Calculated properties

crystal & symmetry & case & theory & remark & result & experiment \\
\hline
Ti2CN & P-3m1 & (10-10) surface, 10.4 Å film & RPBE & - & mean density of states in a window of roughly ±0.2 eV centred on EF 0.567 states/eV per atom & - \\
Ge5Si & P3m1 & - & r²SCAN & - & lattice parameter along the a axis 3.964 Å; c-axis length 19.65 Å & - \\
rock-salt BaO & Fm-3m & - & HSE06@PBE & - & calculated minimum direct band gap 3.633 eV & smallest direct gap = 3.98 eV (NaCl type, single crystal, 2 K, direct gap at X point) \\
In3Ga3Sb2As4(010) slab & Cm & d_slab = 12.8 Å & GGA-PBEsol & - & electron affinity χ 4.09 eV & - \\
double perovskite LiLa2TaO6(010) slab & - & d_slab = 11.5 Å & HSE06@PBE & - & calculated minimum direct band gap 5.262 eV & - \\
HfZr3O8 & I-42m & Y at the Zr position (site 1 of 2), site fraction 1/6 & GGA-PBE & - & calculated maximum gap around the Fermi energy 4.130 eV; calculated energy gap between occupied and unoccupied states 0.000 eV & - \\
GaAl4Sb5 & R3m & - & GGA-PBEsol & - & shear sound speed (polycrystalline) 2.557 km s⁻¹; ΘD (elastic) 275.1 K & - \\
zinc blende iron mononitride(110) slab & - & d_slab = 4.4 Å & GGA-PBEsol & doubtful & work function Φ 4.85 eV & - \\